First-principles data

An O atom (bonded to 1 Ga and 2 Zn; 2.79 Å from the defect) at an O vacancy holding one H (charge -1; as H on metal; the missing O was bonded to 3 Ga; nearest metals Ga at 1.6 Å, Ga at 2.1 Å, Ga at 2.2 Å, Zn at 3.2 Å and Ga at 3.6 Å) in amorphous Ga-Zn oxide (Ga:Zn = 5:1) was studied in LAK on r²SCAN geometries (remark: such values missed their lab check; a learned potential made the glass; metals trap two of the electrons), where its ¹⁷O quadrupolar coupling constant C_Q equals 4.55 MHz. Within HSE06 ΔSCF, a C atom (bonded to 4 Si at 1.86 to 1.91 Å; 3.1 Å from the defect's centre; 3.8 Å into the 4H-SiC from the interface at the Si face (0001) of 4H-SiC) at a C vacancy (charge +2; 6.4 Å into the 4H-SiC from the interface at the Si face (0001) of 4H-SiC) in a stack of SiO2/4H-SiC stack with (0001) and (000-1) interfaces (remark: atoms' shifts narrowly missed their lab check; one small model of the interface) is found to have a C 1s binding energy minus its average over interior sites of the 4H-SiC without the defect of 0.94 eV. the reactant complex of the gas-phase ligand exchange RhCl3 + SiH(CH3)3 → RhHCl2 + SiCl(CH3)3 (singlet) was studied in ωB97X-D3(BJ), where its Hirshfeld partial charge summed over the first reactant's atoms equals -0.40 e. Ru on Cd's site in zinc-blende CdTe [F-43m] was studied in DD-RSH-CAM (remark: spin-orbit coupling matters here, and is left out; less sure for a partly filled d or f shell; a charge may not be stable), where its transition level ε(2+/+) measured from the VBM equals 0.04 eV, its transition level ε(2+/+) measured down from the CBM equals 1.92 eV, its transition level ε(+/0) measured from the VBM equals 0.24 eV and its donor ionization energy (+/0) equals 1.72 eV. An O atom (bonded to 3 In and 1 Zn; 3.23 Å from the defect) at interstitial H (charge +1; as a hydroxyl; nearest metals Ga at 2.5 Å, In at 2.7 Å, In at 3.0 Å, Zn at 3.0 Å and Ga at 3.1 Å) in amorphous mixed oxide of indium, gallium and zinc in the atomic proportions 1:2:1 was studied in r2SCAN (remark: such values missed their lab check; a learned potential made the glass; the sign means little, as η is near 1), where its ¹⁷O quadrupolar coupling constant C_Q equals -1.68 MHz and its ηQ equals 0.95. Within PBEsol on r²SCAN geometries, an osmium substitutional in W [Im-3m, cubic] (remark: not checked against measurements) is found to have a heat of solution of Os from bulk osmium of 0.81 eV. Within r²SCAN molecular dynamics, the recoil ejection of I from the surface of H/Si(111) (initially one H atop each surface Si) with 5.2 × 10¹⁴ cm⁻² of the H replaced by I (primary knock-on atom I in the topmost position, 1 I–Si bond to the slab, directed along the normal toward vacuum, 1.15 nm² cell, 0 K) (remark: this method missed its lab check on differences between elements' cohesive energies) is found to have an energy threshold for recoil-induced ejection (E_thr) of 3.63 eV and a ratio of threshold recoil energy to frozen-atom removal energy of 1.32. Within harmonic transition-state theory on optB88-vdW//rev-vdW-DF2, the reaction Co(CO)3(NO)* → Co(CO)2(NO)* + CO* on Co/Si-terminated CoSi(100) precovered with 6.8 Cl per nm² (simulation cell of 1.17 nm² in the surface plane) (remark: the same calculation in rev-vdW-DF2 missed its lab check on clean surfaces' barriers; the surface itself rearranges; a bond is so stretched that an adsorbate may be little more than its pieces; the layer rearranges into a higher form than its reference, and a lower one may exist; may be too fast, as any rise to the separated fragments isn't counted) is found to have a log10 of the forward rate coefficient in s⁻¹ at 200 °C of 2.2, a log10 of the forward rate coefficient in s⁻¹ at 300 °C of 4.3 and a log10 of the forward rate coefficient in s⁻¹ at 400 °C of 5.8. the gas-phase dissociative electron attachment e⁻ + ZnEt2(OH2) → ZnEt(OH2)⁻ (as loosely held pieces) + C2H5 was studied in CCSD(T)//ωB97X-D3(BJ) (remark: not checked against measurements), where its thermochemical threshold Eth(0 K) equals 1.90 eV. The band of the bend of OH bonded to two Hf (the higher in wavenumber of 2 such; one mode per cell) at the reacting site before the step O-H* + GaEt3 → O-GaEt2* + C2H6 on hydroxylated monoclinic HfO2(-111) with terminal and bridging OH densities of 2.3 and 2.3 nm⁻² respectively (lateral cell size 1.3 nm²) was studied in r²SCAN+rVV10 (remark: not checked against measurements), where its infrared intensity per cell for polarization perpendicular to the surface equals 0.4 km/mol. Within HSE06-D3//r²SCAN+rVV10, CF2 on an AlN(0001) slab with OH on three out of four top Al atoms and H2O on the others (1.00 intact molecules per nm²) (remark: not checked against measurements; the slab has an unscreened polarization field; the surface is metastable, as it has a lower form; at best metastable, as a reacted form is lower in r2SCAN+rVV10) is found to have a binding energy to the surface (negative if bound) of -0.33 eV. the reaction Zr(CH3O)(MeCp)2(CH3)* → Zr(CH3O)(MeCp)2* + CH3* on Si-terminated ZrSi2(021) (axes c < a < b) was studied in optB88-vdW//rev-vdW-DF2 (remark: the same calculation in rev-vdW-DF2 missed its lab check; only an estimate, as no saddle converged), where its forward activation barrier from the adsorbed reactant equals 0.25 eV and its apparent activation energy relative to the gas-phase reactant equals -1.25 eV. Within ωB97M-V/C-PCM//B3LYP-D4, Si–Si bond cleavage in the silicon cluster model SiH2(OH)-SiH3 by HF2⁻ in the presence of NH4⁺ in aqueous solution (associative route in 1 M pre-associated etchant with 3 extra explicit solvent waters) (remark: this method missed its lab check; the change with temperature is unreliable; rough, as its top isn't a saddle) is found to have a decadic logarithm of the Eyring–Polanyi rate per bond in s⁻¹ at 80 °C with the pre-formed etchant complex at 1 mol dm⁻³ of -0.2. Within rev-vdW-DF2, Si2Cl6 adsorbed on (112)-oriented, Si-terminated tetragonal MoSi2 after prior adsorption of 6.5 Cl atoms/nm² (simulation cell of 1.24 nm² in the surface plane) (remark: the surface itself rearranges; may include a further rebuilding of the surface) is found to have a q_ads (Bader) of 0.00 e, a work function change upon adsorption, ΔΦ of -0.05 eV and a largest harmonic frequency of the adsorbed species of 593 cm⁻¹. Within r²SCAN+rVV10, a substrate-free HfO2 film 6 cation layers thick, cut parallel to the (101) plane of the tetragonal P42/nmc crystal (indexed on a 3.6 × 3.6 × 5.2 Å cell, with 2 H2O taken up on each face, doped with 2 Y for Hf and 1 O vacancy per 45 Å² cell, dopants in the outermost cation layer at the face with the lower vacuum level before doping) (remark: not checked against measurements; includes the doped film's leaving its phase; sensitive to the arrangement of H; the k-mesh can miss a band edge) is found to have an IE on the side of the slab with the higher vacuum level before doping of 6.93 eV, an E_vac − E_VBM at the face with the lower vacuum level before doping of 3.69 eV, an electron affinity of the surface that had the higher vacuum level before doping of 4.15 eV, an EA of the face with the lower vacuum level before doping of 0.92 eV and a calculated VBM–CBM gap (counting any surface states) of 2.8 eV. Within DD-r²SCAN, a boron substitutional on carbon paired with a magnesium substitutional on silicon in 4H-SiC [P63mc, hexagonal] (at the hexagonal Si site and the quasi-cubic C site, total magnetic moment 2 μB (charge +1) and 1 μB (charge 0), metastable state of charge +1) (remark: one charge is never the lowest (negative U)) is found to have a transition level ε(+/0) measured from the VBM of 0.40 eV and a donor ionization energy (+/0) of 3.10 eV.